YGa2N3 (space group P3m1) was studied in r2SCAN (remark: doubtful), where its mh* (harmonic average over directions) equals 1.078 m₀. Within PBE+D3(BJ), WMoS₃Te (space group #156) (sheared by +1.5% between the [11̄00] and [0001] axes) is found to have a mh* (harmonic average over directions) of 0.848 m₀, an E_strained − E_unstrained of 0.298 meV atom⁻¹ and a σ_shear of 0.351 GPa. Within LAK, In₅PAs₃Sb (space group #8) is found to have a mh* (harmonic average over directions) of 0.095 m₀. Within rev-vdW-DF2, Al2B2N3As (space group Pmm2) (on the lattice of Al2B2N3P) is found to have a mh* (harmonic average over directions) of 0.674 m₀. TiSiC₂ (space group #160) was studied in PBEsol, where its mh* (harmonic average over directions) equals 1.370 m₀, its GH equals 64.50 GPa, its Young's modulus E in the Hill approximation equals 173.7 GPa, its elastic stiffness constant C11 equals 348.7 GPa and its elastic stiffness constant C12 equals 112.8 GPa. Within SCAN, a sheet of BiSbS3 (+6% biaxial strain in its plane) is found to have a mh* (harmonic average over directions) of 1.202 m₀, an E_strained − E_unstrained of 55.03 meV atom⁻¹ and a mean normal membrane stress (tension positive) of 4.970 N/m. BaPbTi2O6 (space group P4mm) was studied in r2SCAN (remark: doubtful), where its mh* (harmonic average over directions) equals 1.611 m₀. KLiS₂ (space group #156) was studied in PBE, where its mh* (harmonic average over directions) equals 1.000 m₀. Within r2SCAN, MgCdIn₄S₈ (space group #216) (in the unit cell of MgCdIn₄Se₈) (remark: doubtful) is found to have a mh* (harmonic average over directions) of 1.285 m₀. Within PBEsol, SnSrTi₂O₆ (space group #38) (remark: doubtful) is found to have a mh* (harmonic average over directions) of 1.490 m₀. Within PBEsol, Mg4CdZnO6 (space group P2/m) is found to have a mh* (harmonic average over directions) of 1.060 m₀. Within PBEsol, InGaAl2N4 (space group Pm) (+1.2% biaxial strain in the (010) plane) is found to have a mh* (harmonic average over directions) of 0.507 m₀, an E_strained − E_unstrained of 3.695 meV atom⁻¹ and a mean in-plane stress σ∥ (positive = tensile) of 4.265 GPa.